AgAl4 in R-3m, +2% uniaxial strain along [11-20] / HSE06 / calculated VBM–CBM gap 0.00 eV
CdSb2 in I4122 / r2SCAN / wavenumber of the lowest-lying optical phonon at the Brillouin zone centre (negative if imaginary) 38.09 cm^-1
Sc2Cu2S2TeSe in Cm / HSE06 / mean nearest-neighbour (NN) distance of selenium for a coordination number of 5 2.652 Å / mean nearest-neighbour (NN) distance of tellurium for a coordination number of 5 2.787 Å
CaLa2YRu in P4/mmm / TPSS / DOS within ~0.2 eV of EF 1.058 states/eV per atom